Calculated properties

intermetallic Hf4NiGa (space group P4/mcc), (332) face, spin-unpolarized
functional: PBEsol
surface energy per unit area: 2.1 J m-2

titanium aluminum carbide (Ti6AlC4) (space group Cmcm), (130) face
functional: r2SCAN
surface energy per unit area: 1.9 J m-2

Ge2P2Se5 (space group P-3m1), (10-10) surface
functional: r2SCAN+rVV10
remark: perhaps lowered by a distortion
surface energy per unit area: 0.2 J m-2

monoclinic FeNbO4 (space group P2/c), (11-1) face
functional: r2SCAN
surface energy per unit area: 0.9 J m-2

Nb3TeBr3Cl4 (space group P3m1), (0001) face
functional: r2SCAN+rVV10
surface energy per unit area: 0.1 J m-2

SrPd3Bi2 (space group C2/m), (111) surface
functional: r2SCAN
surface energy per unit area: 0.8 J m-2

TcFe8 (space group Fmmm), (119) surface
functional: r2SCAN
surface energy per unit area: 2.5 J m-2

Ag2Hg2Te3O12 (space group P21/c), (10-4) face
functional: r2SCAN
surface energy per unit area: 0.6 J m-2